First-principles data

compound	symmetry	system	functional	remark	result
ferroelectric orthorhombic hafnium oxide	-	Al dopant on a Hf site paired with a Mg dopant on a Hf site	DFT-HSE06	-	metastable trap level Et − Ev (2-/3-) 1.59 eV; metastable trap depth Ec − Et (2-/3-) 4.50 eV
monoclinic ZrO2	P21/c	Zr vacancy	PBE0	the host may rearrange around v_Zr(-1); v_Zr can rearrange into a lower defect	metastable trap level Et − Ev (-/2-) 2.45 eV
HZO	Pc	W dopant on a Hf site paired with a vacancy on the Hf sublattice, chemically ordered alloy	PBE0	the host may rearrange around W_Hf–v_Hf(+1); W_Hf–v_Hf can rearrange into a lower defect; a level of W_Hf–v_Hf may be missing	metastable trap level Et − Ev (+/0) 2.03 eV
alpha-quartz SiO2	P3221	Hf on Si's site next to interstitial K	DFT-HSE06	the host may rearrange around Hf_Si–K_i(0)	metastable trap level Et − Ev (+/0) 6.78 eV; metastable trap depth Ec − Et (+/0) 1.00 eV
theta-Al2O3	C2/m	N on O's site next to a vacancy of Al	DFT-r2SCAN	N_O–v_Al can rearrange into a lower defect	metastable trap level Et − Ev (0/-) 2.07 eV; metastable trap level Et − Ev (-/2-) 1.40 eV